{"compound": "Ca2MgIn3Zn4", "space_group": "C222", "method": "DFT-r2SCAN", "average distance d_avg from In to the 8 nearest atoms [Å]": 2.937}
{"compound": "MgIn2Ru3Ir3Sn3", "space_group": "Imm2", "method": "DFT-r2SCAN", "average distance d_avg from In to the 8 nearest atoms [Å]": 2.758}